DFT results

In1 P1, In_P center, net charge 0, S = 1 spin state, roughly trigonal (C_3v); HSE06; net spin on all the In atoms: 1.29 electrons; net spin on all the P atoms: 0.71 electrons